Crystal & Space group & Functional & Wavenumber of the lowest-lying q = 0 optical phonon computed with an ML potential (negative for an unstable mode) [1/cm] & Highest Γ-point phonon frequency without LO-TO splitting (machine-learning potential) [1/cm] & Minimum phonon frequency over cell-doubling q-points with a machine-learned interatomic potential (negative values denote imaginary frequencies) [1/cm] & Largest imaginary phonon frequency from a machine-learning potential (given as negative, 0 if none) [1/cm] & MLIP maximum phonon frequency [1/cm] & ⟨ωph⟩ (ML potential) [1/cm] \\
\hline
GaAuBaSe3 & C2/m & PET-MAD, harmonic, on a structure that the potential relaxed and DFT didn't & 34 & 260 & 21 & 0 & 271 & 122 \\